r2SCAN+rVV10 run on freestanding (100)-oriented Hf0.5Zr0.5O2 thin film 2 cation layers thick, cut from the ferroelectric orthorhombic Pca2_1 phase, polar axis ∥ c, alternating Hf/Zr planes, relaxed in-plane cell, as-cut areas, clean, +/− faces from as-cut P (remark: not checked against measurements; the film left that phase as it relaxed, and what it became depends on the search) finished: mean bond distance from O to its 2 nearest-neighbor cations at the surface the polarization points toward = 1.96 Å, mean Bader charge q_B of μ_2-O at the surface on the positive side of the polarization = -1.22 e, mean bond distance from O to its 4 nearest-neighbor cations at the surface the polarization points toward = 2.22 Å, mean Bader charge q_B of μ_4-O at the surface on the positive side of the polarization = -1.38 e
r2SCAN+rVV10 run on freestanding (001)-oriented HfO2 thin film 6 cation layers thick, cut from the ferroelectric orthorhombic Pca2_1 phase, bulk polarization along c, N in place of O on the positive termination and H⁺ bound to the negative one, 1 of each per 26 Å² cell (remark: not checked against measurements) finished: mean bond distance from O to its 2 nearest-neighbor cations at the surface the polarization points toward = 1.97 Å, mean Bader charge q_B of μ_2-O at the surface on the positive side of the polarization = -1.25 e, mean bond distance from O to its 4 nearest-neighbor cations at the surface the polarization points toward = 2.20 Å, mean Bader charge q_B of μ_4-O at the surface on the positive side of the polarization = -1.37 e
r2SCAN+rVV10 run on freestanding (001)-oriented ZrO2 thin film 6 cation layers thick, cut from the ferroelectric orthorhombic Pca2_1 phase, polar axis along c, 4 H2O adsorbed on each surface and 1 H⁺ transferred from the positive to the negative surface per 27 Å² cell (remark: not checked against measurements) finished: mean bond distance from O to its 2 nearest-neighbor cations at the surface the polarization points toward = 2.02 Å, mean Bader charge q_B of μ_2-O at the surface on the positive side of the polarization = -1.29 e, average M–(μ_2-OH) bond length at the P+ surface = 2.19 Å, mean atoms-in-molecules (AIM) charge of OH shared by 2 cations on the positively poled face = -0.69 e, mean Bader charge of H2O bound to no cations (at the polarization's positive face) = 0.00 e